Simulation summary

r2SCAN run on rhombohedral Ru4BiY3O14 (#166) finished: shear modulus = 91.7 GPa, Young's modulus = 239 GPa, Poisson ratio = 0.30, density = 6.91 g/cm³, hydrostatic bulk modulus = 201 GPa, universal anisotropy index = 0.01
r2SCAN run on orthorhombic In4Pt4Mg3 (#71) finished: interband ε2 (0.5 eV) = 98, interband ε2 (0.75 eV) = 86, interband ε2 (1 eV) = 43, interband ε2 (1.25 eV) = 32, interband ε2 (1.5 eV) = 28, interband ε2 (2 eV) = 15